1. orthorhombic Fe$_{4}$Ni (Fmmm, No. 69), (115) surface plane: DFT (r2SCAN) work function Φ 4.9 eV